{"formula": "La4N2Te3", "sg": "No. 12", "xc": "r2SCAN+rVV10", "formation energy per atom [eV/atom]": -1.89}
{"formula": "Ni(CH3O2N2)2·2H2O", "sg": "No. 15", "xc": "r2SCAN+U+rVV10", "formation energy per atom [eV/atom]": -0.78}
{"formula": "PuHICl", "sg": "R3m", "xc": "r2SCAN+rVV10", "formation energy per atom [eV/atom]": -1.55}
{"formula": "Ni9S8", "sg": "C222", "xc": "r2SCAN", "formation energy per atom [eV/atom]": -0.45}
{"formula": "Dy5Ge3B", "sg": "No. 193", "xc": "r2SCAN", "formation energy per atom [eV/atom]": -0.76}
{"formula": "Zr2ZnSi", "sg": "No. 38", "xc": "r2SCAN", "formation energy per atom [eV/atom]": -0.68}
{"formula": "PrPt5", "sg": "P6/mmm", "xc": "r2SCAN", "formation energy per atom [eV/atom]": -0.78}
{"formula": "Y2CoNiAl4", "sg": "Amm2", "xc": "r2SCAN", "formation energy per atom [eV/atom]": -0.59}
{"formula": "HgGa2Br6", "sg": "No. 15", "xc": "r2SCAN+rVV10", "formation energy per atom [eV/atom]": -0.76}
{"formula": "CuSeO3", "sg": "No. 61", "xc": "r2SCAN+U", "formation energy per atom [eV/atom]": -0.88, "measured": "formation enthalpy = -431.5 kJ/mol (orthorhombic, 298 K)"}
{"formula": "Li3CoO3", "sg": "No. 2", "xc": "r2SCAN+U", "formation energy per atom [eV/atom]": -1.76}
{"formula": "Eu3P2S8", "sg": "No. 167", "xc": "r2SCAN+rVV10", "formation energy per atom [eV/atom]": -1.40}
{"formula": "Sc6SbP3S2", "sg": "No. 12", "xc": "r2SCAN", "formation energy per atom [eV/atom]": -1.75}
{"formula": "V3Se4", "sg": "No. 12", "xc": "r2SCAN", "formation energy per atom [eV/atom]": -1.05}
{"formula": "Hf2ZrTaCo8", "sg": "No. 160", "xc": "r2SCAN", "formation energy per atom [eV/atom]": -0.20}
{"formula": "Nb9MoO25", "sg": "No. 5", "xc": "r2SCAN+U", "formation energy per atom [eV/atom]": -2.88}
{"formula": "CrSnVO6", "sg": "No. 102", "xc": "r2SCAN+U", "formation energy per atom [eV/atom]": -2.14}
{"formula": "La2YMg5", "sg": "I4/mmm", "xc": "r2SCAN", "formation energy per atom [eV/atom]": -0.10}
{"formula": "Na6Si2Se7", "sg": "C2/c", "xc": "r2SCAN+rVV10", "formation energy per atom [eV/atom]": -1.08}
{"formula": "WSi2O6", "sg": "No. 15", "xc": "r2SCAN+U", "formation energy per atom [eV/atom]": -2.66}
{"formula": "Zr6P5", "sg": "No. 12", "xc": "r2SCAN", "formation energy per atom [eV/atom]": -1.42}
{"formula": "TiV2Se4S2", "sg": "No. 156", "xc": "r2SCAN+rVV10", "formation energy per atom [eV/atom]": -1.01}
{"formula": "Y3Co4Ga2", "sg": "No. 12", "xc": "r2SCAN", "formation energy per atom [eV/atom]": -0.31}
{"formula": "TlNpO2(CO3)", "sg": "No. 194", "xc": "r2SCAN", "formation energy per atom [eV/atom]": -2.25}
{"formula": "CrFeSb4", "sg": "No. 10", "xc": "r2SCAN", "formation energy per atom [eV/atom]": 0.02}
{"formula": "TiAl7", "sg": "No. 225", "xc": "r2SCAN", "formation energy per atom [eV/atom]": -0.15}
{"formula": "LiCaPdF6", "sg": "No. 102", "xc": "r2SCAN", "formation energy per atom [eV/atom]": -2.73}
{"formula": "Ta8Nb21", "sg": "No. 87", "xc": "r2SCAN", "formation energy per atom [eV/atom]": 0.00}
{"formula": "Sr4Pd3Zn", "sg": "No. 25", "xc": "r2SCAN", "formation energy per atom [eV/atom]": -0.53}
{"formula": "Tl4CeU3S12", "sg": "No. 229", "xc": "r2SCAN+rVV10", "formation energy per atom [eV/atom]": -1.19}
{"formula": "Cu4Se5S", "sg": "No. 59", "xc": "r2SCAN", "formation energy per atom [eV/atom]": -0.11}
{"formula": "Y12Cu5Sn", "sg": "No. 71", "xc": "r2SCAN", "formation energy per atom [eV/atom]": -0.25}